Simulation summary

With RPA@r2SCAN, we obtain for NaHSe (space group C2/m) (remark: doubtful: it includes the strain energy of another functional's geometry) a formation energy of -0.66 eV/atom. In the lab, NaHSe (II, R-3m) shows a formation enthalpy of -27.8 kcal/mol.
With PBEsol+SOC, we obtain for the Pd-Cu-Zn compound PdCu₂Zn₂ (space group R3̄m) a volume of 12.8 Å³/atom.
With HSE06, we obtain for β-MgMoO4 (space group C2/m) (-2.25% biaxial strain in the (001) plane) a longest distance from Mg to its first shell of neighbours of 2.178 Å and a strain normal to the (001) plane of 1.467 %.
With r2SCAN, we obtain for silver gold gallium sulfide (AgAuGa₂S₄) (space group P222₁) a calculated smallest direct gap of 0.883 eV.
Calculations on Zr2TiCo3Cu6 (space group Fmmm) (+0.8% biaxial strain in the (001) plane) with HSE06 yield a density of states within about 0.4 eV of the Fermi level of 0.250 states/eV per atom, an energy relative to the unstrained cell of 1.239 meV/atom and a mean in-plane stress, positive in tension of 1.829 GPa.
With r2SCAN+D3(BJ), we obtain for Rb₂SrCaAsP (space group Pm) (uniaxial strain ∥ [100]: +3%, transverse dimensions constant) a mean electron effective mass of 0.26 m_e.
With HSE06, we obtain for calcium tantalum oxide (Ca₂Ta₂O₇) (space group Fd3̄m) (-0.5% uniaxial deformation along [110]) a calculated smallest direct gap of 3.763 eV, an energy relative to the unstrained cell of 0.336 meV/atom and a uniaxial stress, positive in tension of -1.400 GPa.
With PBE0, we obtain for KAuS₂O₈ (space group P1̄) an onset of strong absorption (10 per μm) of 4.706 eV, a reflectance at 589 nm of 8.909 %, a refractive index at 589 nm of 1.851, an extinction coefficient at 589 nm of 0.000, a refractive index at 193 nm of 1.907 and an extinction coefficient at 193 nm of 0.290.
With SevenNet-0 (machine-learned potential), we obtain for the Fe-Rh-Al compound FeRhAl₂ (space group P4/mmm) a bulk modulus of 148 GPa.
Calculations on IrPd5Ni6 (space group Pmm2) with PBEsol yield a density of 11.80 g/cm³, a mean distance to the nearest neighbour of 2.543 Å, a lattice constant a of 2.642 Å, a lattice constant b of 4.264 Å, a lattice constant c of 13.44 Å and a mean distance from the Ir site to its 12 nearest neighbours of 2.571 Å.
Calculations on In2PAs (space group Pm) (+0.8% biaxial strain in the (001) plane) with r2SCAN yield a volume of 27.4 Å³/atom.
With r2SCAN, we obtain for 4H-Si (space group P6₃/mmc) a bulk modulus of 98 GPa. As measured, Si (Fd-3m) has a bulk modulus of 97.8 GPa.
With RPA@r2SCAN, we obtain for CuOF (space group C2/m) a formation energy of -0.80 eV/atom.
Calculations on C₆H₆S₆ (space group P2₁/c) with r2SCAN yield a mean electron effective mass of 1.58 m_e.
With PET-OMat-S (machine-learned potential), we obtain for CaRhPdGe2 (space group I-4m2) a bulk modulus of 89 GPa.
Calculations on chromium zirconium titanium nitride (Cr₂ZrTiN₄) (space group C2/m) (++− spin pattern) with PBEsol yield a density of states within about 0.4 eV of the Fermi level of 0.556 states/eV per atom, a spin polarisation near the Fermi level of -6.62 %, a largest spin moment on one atom of 2.221 μB and an energy relative to the parallel start of 157.9 meV per Cr atom.